Simulation summary

Compound	System	Theory	Remark	Result
reaction CH₂CH* → CH₂* + CH* on Mo/Si-terminated tetragonal MoSi₂(110)	-	harmonic transition-state theory on optB88-vdW//rev-vdW-DF2	the same calculation in rev-vdW-DF2 missed its lab check on barriers	decadic logarithm of the forward rate coefficient in s⁻¹ at 200 °C 3.7; decadic logarithm of the forward rate coefficient in s⁻¹ at 300 °C 5.3; decadic logarithm of the forward rate coefficient in s⁻¹ at 400 °C 6.4; log10 of the reverse rate constant in s⁻¹ at 300 °C, per site at unit coverages -1.0
the reaction Rh(EtCp)(cod)* → Rh(cyclo[CH2CH2CHCHCH2CHCHCH])(EtCp)* + H* on Rh(211) precovered with 7.9 NH per nm²	1.78 nm² cell, cod: 1,5-cyclooctadiene	harmonic transition-state theory on rev-vdW-DF2	this method missed its lab check on clean surfaces' barriers; may be too fast, as any rise to the separated fragments isn't counted	decadic logarithm of the forward rate coefficient in s⁻¹ at 200 °C 3.3; decadic logarithm of the forward rate coefficient in s⁻¹ at 300 °C 4.9; decadic logarithm of the forward rate coefficient in s⁻¹ at 400 °C 6.1
the reaction Ir(CH2CH)(C2H4)(acac)* → Ir(CH2CH)(C2H4)* + acac* on Ir(100)	acac: acetylacetonate	harmonic transition-state theory on r2SCAN+rVV10//rev-vdW-DF2	the same calculation in rev-vdW-DF2 missed its lab check on barriers; the saddle has no imaginary mode on a rigid slab; the barrier may be too low, as DFT didn't follow the whole path	decadic logarithm of the forward rate coefficient in s⁻¹ at 200 °C 4.4; decadic logarithm of the forward rate coefficient in s⁻¹ at 300 °C 5.7; decadic logarithm of the forward rate coefficient in s⁻¹ at 400 °C 6.7; log10 of the reverse rate constant in s⁻¹ at 300 °C, per site at unit coverages 2.1
the reaction Co(Me-amd)2* → Co(Me-amd)* + Me-amd* on Si-terminated CoSi2(111) precovered with 2.0 Me-amd per nm²	1.49 nm² cell, Me-amd: N,N'-dimethylacetamidinate	harmonic transition-state theory on RPBE//rev-vdW-DF2	the layer rearranges into a higher form than its reference, and a lower one may exist; no saddle was found on the path; may be too fast, as any rise to the separated fragments isn't counted; the reactant is unbound in this method, so this means little	decadic logarithm of the forward rate coefficient in s⁻¹ at 200 °C 10.8; decadic logarithm of the forward rate coefficient in s⁻¹ at 300 °C 11.2; decadic logarithm of the forward rate coefficient in s⁻¹ at 400 °C 11.5
reaction AlH2(dmap)* → AlH(dmap)* + H* on Ni(111)	dmap: 1-dimethylamino-2-propoxide	harmonic transition-state theory on optB88-vdW//rev-vdW-DF2	the same calculation in rev-vdW-DF2 missed its lab check on barriers; no saddle, as the path falls straight to the products; further bonds break past the saddle	decadic logarithm of the forward rate coefficient in s⁻¹ at 200 °C 7.3; decadic logarithm of the forward rate coefficient in s⁻¹ at 300 °C 8.3; decadic logarithm of the forward rate coefficient in s⁻¹ at 400 °C 9.0; log10 γ at 300 °C, γ = reaction probability per gas-surface collision 0.0
reaction Al(CH3)2Cl* → Al(CH3)Cl* + CH3* on Al-terminated RuAl(100) precovered with 1.9 chd per nm²	1.61 nm² cell, chd: 1,3-cyclohexadiene	harmonic transition-state theory on rev-vdW-DF2	this method missed its lab check on clean surfaces' barriers; may be too fast, as any rise to the separated fragments isn't counted	decadic logarithm of the forward rate coefficient in s⁻¹ at 200 °C 3.5; decadic logarithm of the forward rate coefficient in s⁻¹ at 300 °C 5.2; decadic logarithm of the forward rate coefficient in s⁻¹ at 400 °C 6.5; log₁₀ of the reaction probability per gas-surface collision at 300 °C, without blocking by the layer 0.0
reaction Mo((CH3)3CN)2Cl2* + Si* → Mo((CH3)3CN)2Cl* + SiCl* on Mo(110) precovered with 11.4 Si per nm²	surface cell area 1.75 nm²	harmonic transition-state theory on optB88-vdW//rev-vdW-DF2	the same calculation in rev-vdW-DF2 missed its lab check on clean surfaces' barriers; the surface itself rearranges; an adsorbed state may be short-lived; may be too fast, as any rise to the separated fragments isn't counted	log10(kf/s⁻¹) at 200 °C, per site at unit coverages 7.7; log10(kf/s⁻¹) at 300 °C, per site at unit coverages 8.6; log10(kf/s⁻¹) at 400 °C, per site at unit coverages 9.2
reaction Hf(N(CH3)2)3(Cp)* → Hf(cyclo[CCHCHCHCH])(N(CH3)2)3* + H* on Hf/N-terminated HfN(100)	-	harmonic transition-state theory on RPBE//rev-vdW-DF2	the reactant is unbound in this method, so this means little	decadic logarithm of the forward rate coefficient in s⁻¹ at 200 °C 8.7; decadic logarithm of the forward rate coefficient in s⁻¹ at 300 °C 9.5; decadic logarithm of the forward rate coefficient in s⁻¹ at 400 °C 10.1
elementary step Al(CH₃)₂BrCl* → Al(CH₃)BrCl* + CH₃* on the Al-terminated D0₂₃-ZrAl₃(110) slab	-	harmonic transition-state theory on RPBE//rev-vdW-DF2	-	decadic logarithm of the forward rate coefficient in s⁻¹ at 200 °C -1.4; decadic logarithm of the forward rate coefficient in s⁻¹ at 300 °C 0.9; decadic logarithm of the forward rate coefficient in s⁻¹ at 400 °C 2.5; log10 of the reverse rate constant in s⁻¹ at 300 °C, per site at unit coverages -2.2
dissociation of adsorbed Al(CH₃)₂Cl into adsorbed Al(CH₃)Cl and CH₃ on mixed Al/Ir-terminated IrAl(110) precovered with 3.9 aluminum atoms per nm²	surface cell area 1.02 nm²	harmonic transition-state theory on r2SCAN+rVV10//rev-vdW-DF2	the same calculation in rev-vdW-DF2 missed its lab check on clean surfaces' barriers; it may split as it lands; the saddle is mainly another motion than the bond's breaking; may be too fast, as any rise to the separated fragments isn't counted; further bonds break past the saddle	decadic logarithm of the forward rate coefficient in s⁻¹ at 200 °C 6.9; decadic logarithm of the forward rate coefficient in s⁻¹ at 300 °C 7.8; decadic logarithm of the forward rate coefficient in s⁻¹ at 400 °C 8.5
reaction Ni(Me-amd)* + H* → Ni* + HMe-amd* on Al-terminated NiAl(100)	HMe-amd: N,N'-dimethylacetamidine, Me-amd: N,N'-dimethylacetamidinate	harmonic transition-state theory on rev-vdW-DF2	this method missed its lab check on barriers	log10(kf/s⁻¹) at 200 °C, per site at unit coverages -2.1; log10(kf/s⁻¹) at 300 °C, per site at unit coverages 0.5; log10(kf/s⁻¹) at 400 °C, per site at unit coverages 2.4; log10 of the reverse rate constant in s⁻¹ at 300 °C, per site at unit coverages 2.7
cyclo[CH₂CH₂CH₂CH₂CH₂CH]* ⟶ cyclo[CH₂CH₂CH₂CH₂CHCH]* + H* on Mo₅Si₃(110) with Si termination	-	harmonic transition-state theory on rev-vdW-DF2	this method missed its lab check on barriers; the barrier may be too low, as DFT didn't follow the whole path	decadic logarithm of the forward rate coefficient in s⁻¹ at 200 °C 2.6; decadic logarithm of the forward rate coefficient in s⁻¹ at 300 °C 4.3; decadic logarithm of the forward rate coefficient in s⁻¹ at 400 °C 5.6; log10 of the reverse rate constant in s⁻¹ at 300 °C, per site at unit coverages 0.1
reaction Ti(N(CH3)2)3(Cp)* → Ti(cyclo[CCHCHCHCH])(N(CH3)2)3* + H* on Si-terminated C54-TiSi2(111) precovered with 13.2 H per nm²	surface cell area 1.82 nm²	harmonic transition-state theory on RPBE//rev-vdW-DF2	the surface itself rearranges; the layer rearranges into a lower form than its reference; the layer has a lower arrangement that the search missed; counts from the reactant's rearranged layer; the top may be too high, as its layer is in a higher form than the reactant's; the search may have missed a lower arrangement of the layer; may include a further rebuilding of the surface; may be too fast, as any rise to the separated fragments isn't counted; the reactant is unbound in this method, so this means little	decadic logarithm of the forward rate coefficient in s⁻¹ at 200 °C -15.5; decadic logarithm of the forward rate coefficient in s⁻¹ at 300 °C -11.1; decadic logarithm of the forward rate coefficient in s⁻¹ at 400 °C -8.0
reaction Ru(chd)(CO)3* → Ru(CO)3* + chd* on Ru(10-15) precovered with 5.9 CO per nm²	1.69 nm² cell, chd: 1,3-cyclohexadiene	harmonic transition-state theory on optB88-vdW//rev-vdW-DF2	the same calculation in rev-vdW-DF2 missed its lab check on clean surfaces' barriers; the barrier may be far too high, as the path may not begin at the reactant's lowest pose; may be too fast, as any rise to the separated fragments isn't counted; DFT didn't follow the whole path	decadic logarithm of the forward rate coefficient in s⁻¹ at 200 °C 0.3; decadic logarithm of the forward rate coefficient in s⁻¹ at 300 °C 2.8; decadic logarithm of the forward rate coefficient in s⁻¹ at 400 °C 4.5
SiH₂I(ads) → SiH₂(ads) + I(ads) on Ti₅Si₃(0001) with mixed Si/Ti termination	-	harmonic transition-state theory on rev-vdW-DF2	this method missed its lab check on barriers; the program warned about an electronic state; a lower path, on which other bonds change too, may exist; a much lower path may exist; no saddle was found on the path	decadic logarithm of the forward rate coefficient in s⁻¹ at 200 °C 2.3; decadic logarithm of the forward rate coefficient in s⁻¹ at 300 °C 4.3; decadic logarithm of the forward rate coefficient in s⁻¹ at 400 °C 5.8; log10 of the reverse rate constant in s⁻¹ at 300 °C, per site at unit coverages -4.7
the reaction C2H2* → CHC* + H* on Al/Cu-terminated θ-CuAl2(101)	-	harmonic transition-state theory on r2SCAN+rVV10//rev-vdW-DF2	the same calculation in rev-vdW-DF2 missed its lab check on barriers	decadic logarithm of the forward rate coefficient in s⁻¹ at 200 °C -4.5; decadic logarithm of the forward rate coefficient in s⁻¹ at 300 °C -1.3; decadic logarithm of the forward rate coefficient in s⁻¹ at 400 °C 0.9; log10 of the reverse rate constant in s⁻¹ at 300 °C, per site at unit coverages 2.3; log10 γ at 300 °C, γ = reaction probability per gas-surface collision 0.0
reaction RhCl3* + Si* → RhCl2* + SiCl* on Si-terminated MnP-type RhSi(011) (axes b < a < c) precovered with 12.6 Si per nm²	surface cell area 1.58 nm²	harmonic transition-state theory on r2SCAN+rVV10//rev-vdW-DF2	the same calculation in rev-vdW-DF2 missed its lab check on clean surfaces' barriers; the surface itself rearranges; the layer rearranges into a higher form than its reference, and a lower one may exist; it may split as it lands; the barrier may be too high, as the path starts above the reactants' lowest state; the search may have missed a lower arrangement of the layer; may be too fast, as any rise to the separated fragments isn't counted; further bonds break past the saddle	log10(kf/s⁻¹) at 200 °C, per site at unit coverages -12.6; log10(kf/s⁻¹) at 300 °C, per site at unit coverages -8.1; log10(kf/s⁻¹) at 400 °C, per site at unit coverages -5.0
reaction Ir(Me-amd)(CO)* → Ir(Me-amd)* + CO* on Si-terminated IrSi(011) (axes b < a < c) precovered with 15.3 Si per nm²	1.57 nm² cell, Me-amd: N,N'-dimethylacetamidinate	harmonic transition-state theory on rev-vdW-DF2	this method missed its lab check on clean surfaces' barriers; the surface itself rearranges; the layer is metastable	decadic logarithm of the forward rate coefficient in s⁻¹ at 200 °C 4.0; decadic logarithm of the forward rate coefficient in s⁻¹ at 300 °C 5.8; decadic logarithm of the forward rate coefficient in s⁻¹ at 400 °C 7.0
CH₃C(CH₂)(CH₃)NH₂(a) → CH₃C(CH)(CH₃)NH₂(a) + H(a) on the Co(0001) facet	-	harmonic transition-state theory on rev-vdW-DF2	this method missed its lab check on barriers	decadic logarithm of the forward rate coefficient in s⁻¹ at 200 °C 10.2; decadic logarithm of the forward rate coefficient in s⁻¹ at 300 °C 10.7; decadic logarithm of the forward rate coefficient in s⁻¹ at 400 °C 11.1; log10 of the reverse rate constant in s⁻¹ at 300 °C, per site at unit coverages 7.4
reaction Ta(NH2)Cp(CO)2* → Ta(NH2)Cp(CO)* + CO* on N-terminated ε-TaN(10-11)	-	harmonic transition-state theory on RPBE//rev-vdW-DF2	-	decadic logarithm of the forward rate coefficient in s⁻¹ at 200 °C 9.7; decadic logarithm of the forward rate coefficient in s⁻¹ at 300 °C 10.3; decadic logarithm of the forward rate coefficient in s⁻¹ at 400 °C 10.7; log10 of the reverse rate constant in s⁻¹ at 300 °C, per site at unit coverages 6.1
the reaction Pt(CH3)3(Cp)* → Pt(cyclo[CCHCHCHCH])(CH3)3* + H* on Si-terminated PtSi(011) (axes b < a < c) precovered with 3.8 N(CH3)2 per nm²	1.58 nm² cell	harmonic transition-state theory on rev-vdW-DF2	this method missed its lab check on clean surfaces' barriers; may be too fast, as any rise to the separated fragments isn't counted	decadic logarithm of the forward rate coefficient in s⁻¹ at 200 °C 2.4; decadic logarithm of the forward rate coefficient in s⁻¹ at 300 °C 4.1; decadic logarithm of the forward rate coefficient in s⁻¹ at 400 °C 5.2; log₁₀ of the reaction probability per gas-surface collision at 300 °C, without blocking by the layer -10.0
the reaction AlH2(CH3)* → AlH2* + CH3* on Al/Cu-terminated η2-CuAl(001) (axes b < c < a)	-	harmonic transition-state theory on optB88-vdW//rev-vdW-DF2	the same calculation in rev-vdW-DF2 missed its lab check on barriers	decadic logarithm of the forward rate coefficient in s⁻¹ at 200 °C 3.4; decadic logarithm of the forward rate coefficient in s⁻¹ at 300 °C 4.8; decadic logarithm of the forward rate coefficient in s⁻¹ at 400 °C 5.9; log10 of the reverse rate constant in s⁻¹ at 300 °C, per site at unit coverages 5.8; log10 γ at 300 °C, γ = reaction probability per gas-surface collision 0.0
the reaction Al(CH3)2* → Al(CH3)* + CH3* on Al/Rh-terminated RhAl(110) precovered with 8.9 C per nm²	1.01 nm² cell	harmonic transition-state theory on RPBE//rev-vdW-DF2	the surface itself rearranges; the layer rearranges into a lower form than its reference; the layer has a lower arrangement that the search missed; counts from the reactant's rearranged layer; the top may be too high, as its layer is in a higher form than the reactant's; may include a further rebuilding of the surface; the layer is metastable; no saddle, and the path may rise further	decadic logarithm of the forward rate coefficient in s⁻¹ at 200 °C 11.4; decadic logarithm of the forward rate coefficient in s⁻¹ at 300 °C 11.8; decadic logarithm of the forward rate coefficient in s⁻¹ at 400 °C 12.1; log10 of the reverse rate constant in s⁻¹ at 300 °C, per site at unit coverages 4.9
reaction Co(CH3CH(CH3)NCHCNCH(CH3)CH3)* → Co* + CH3CH(CH3)NCHCNCH(CH3)CH3* on Co/Si-terminated CoSi(100) precovered with 12.8 Si per nm²	surface cell area 1.56 nm²	harmonic transition-state theory on RPBE//rev-vdW-DF2	the surface itself rearranges; the path may rise further; only an estimate, as no saddle converged	decadic logarithm of the forward rate coefficient in s⁻¹ at 200 °C -3.4; decadic logarithm of the forward rate coefficient in s⁻¹ at 300 °C -0.7; decadic logarithm of the forward rate coefficient in s⁻¹ at 400 °C 1.2